Crystal, Case, Theory, Remark, Result
hydroxylated hexagonal La₂O₃(0001) (10.0 OH/nm²), "N atom (in C12H29N3Ta; bonded to C and Ta; accepting an H bond from O) of the adsorbed product of the step O-H* + Ta(NtBu)(NEt2)3 → O-Ta(NtBu)(NEt2)2* + HNEt2, adsorbate coverage of 0.83 per nm²", r2SCAN+rVV10, "one of several forms of this termination; the surface is metastable, as it has a lower form; the product may have lower forms", bond length N-C 1.43 Å; bond length N-Ta 1.81 Å; hydrogen-bond length from H to its acceptor (accepted from O) 2.25 Å; height above the adsorbate-free surface's top heavy atom 2.5 Å
2×1-reconstructed Si(100) slab with both atoms of every dimer singly H-terminated, "N atom (in C4H12N2Sb; bonded to 2 C and Sb; one of 2 alike) of the adsorbed product of the step Si-H* + Sb(NMe2)3 → Si-Sb(NMe2)2* + HNMe2, adsorbate coverage of 0.85 per nm²", r2SCAN+rVV10, the product may have lower forms, bond length N-C 1.45 Å; bond length N-Sb 2.05 Å; height above the adsorbate-free surface's top heavy atom 2.8 Å
Mo(110)-(2×1) with 0.5 ML of O in threefold hollow sites, "N atom (bonded to 2 C and Ti; one of 2 alike) of intact adsorbed Ti(NMe2)4, adsorbate coverage of 0.89 per nm²", r2SCAN+rVV10, "at best metastable, as a reacted form is lower", bond length N-C 1.45 Å; bond length N-Ti 1.93 Å; height above the adsorbate-free surface's top heavy atom 2.9 Å
bare amorphous InGaZnO4, "N atom (in C4H12HfN2; bonded to 2 C and Hf) of the adsorbed product of the step Hf(NMe2)3* → Hf(NMe2)2* + NMe2* (earlier: Hf(NMe2)4 dissociates at its bond to NMe2), coverage 0.86 per nm²", r2SCAN+rVV10, "one small patch, and a learned potential made the glass; the product may have lower forms", bond length N-C 1.45 Å; bond length N-Hf 2.06 Å; height above the adsorbate-free surface's top heavy atom 2.1 Å